| crystal | space group | case | method | remark | result |
|---|---|---|---|---|---|
| clean RuAl(110) surface | - | Cl atom (bonded to Mo, and to Ru of the surface) of intact adsorbed MoO2Cl2, surface coverage 1.00 nm⁻² | r²SCAN ΔSCF on r²SCAN+rVV10 geometries | its lab check passed, but had no case like this; partly dissociated, with a bond stretched by over 18%; at best metastable, as a reacted form is lower | Cl 2p3/2 core-level binding energy relative to E_F (calibrated against one experimental peak) 198.90 eV |
| quartz (SiO2) | P3221, No. 154 | complex formed by an interstitial Na atom and a C-for-Si substitution (Na_i–C_Si), charge 0, C1 symmetry, atom: the defect's C, with 3 O as neighbours | DFT (r2SCAN) | - | Einstein frequency along the stiffest axis (all other atoms fixed) 1074 cm⁻¹; second-highest vibrational wavenumber from the single-atom partial Hessian (all other atoms frozen) 936 cm⁻¹; Einstein wavenumber along the softest principal axis (all other atoms fixed) 730 cm⁻¹ |